DFT results

rev-vdW-DF2 predicts that the conversion of adsorbed MoF5 and adsorbed aluminum into adsorbed MoF4 and adsorbed AlF on Mo(110) (remark: this method missed its lab check; only an estimate, as no saddle converged) has an Ea relative to separately adsorbed reactants of 0.35 eV.
optB88-vdW//rev-vdW-DF2 gives the conversion of adsorbed CH3C(O)CC(CH)O and adsorbed oxygen into adsorbed CH2C(O)CC(CH)O and adsorbed OH on Ir(211) (remark: the same calculation in rev-vdW-DF2 missed its lab check) an Ea relative to separately adsorbed reactants of 1.32 eV.
rev-vdW-DF2 gives the reaction Rh(acac)* + O* → Rh* + CH3C(O)2CHC(CH3)O* on Rh(211) (acac: acetylacetonate) (remark: this method missed its lab check) an Ea relative to separately adsorbed reactants of 1.61 eV.
r²SCAN+rVV10//rev-vdW-DF2 predicts that the conversion of adsorbed RuO(C2H5)F3 and adsorbed hydrogen into adsorbed RuOF3 and adsorbed C2H6 on Ru(0001) (remark: the same calculation in rev-vdW-DF2 missed its lab check; only an estimate, as no saddle converged) has an Ea relative to separately adsorbed reactants of 1.25 eV.